3C-carborundum by vdW-DF-cx → G_VRH 186.6 GPa, E_VRH 435.1 GPa, single-crystal elastic constant C11 385.3 GPa, single-crystal elastic constant C12 132.8 GPa, single-crystal elastic constant C44 242.6 GPa, ν (Hill average) 0.166; vs experiment: shear modulus = 168.3 GPa (β, cubic), Young's modulus = 410 GPa (3C, polycrystal), C11 = 390 GPa (cubic), C12 = 142 GPa (cubic), C44 = 256 GPa (β, single crystal, 298 K), Poisson's ratio = 0.17 (β)
LaIrSi3 in I4mm, (100) surface, 6.4 Å film by LDA → mean density of states in a window of roughly ±0.2 eV centred on E_F 0.386 states/eV per atom
NiSe in P4/nmm, sheet, 4 layers by LDA → vacuum work function 4.75 eV
ordered Si₀.₅Ge₀.₁Sn₀.₄ in R3m by PBEsol → mean density of states in a window of roughly ±0.4 eV centred on E_F 0.059 states/eV per atom
TiSiC2 in P3m1, N substituting for C (site 3 of 6), 16.7% N by PBE (remark: doubtful) → net μ_spin per cell 0.000 μB, maximum local spin moment 0.000 μB
wurtzite cadmium(II) oxide in P6₃mc, (101̄0) slab, film thickness 9.3 Å by LDA → surface energy γ 0.95 J/m²; vs experiment: CdO (Fm-3m): mean surface energy = 0.5 J/m² (rough surface enthalpy from heat of dissolution of powder, heat of solution calorimetry)
Hf3ZrMo8 in R3m, neutral Hf vacancy (next to 3 Hf, 12 Mo and 1 Zr), 36-atom cell, from the pure elements by PBEsol → defect formation energy 5.77 eV
beta-gallium monosulfide, ultrathin sheet, number of layers: 1 by PBE+D3(BJ) → energy of cleavage 0.29 J/m²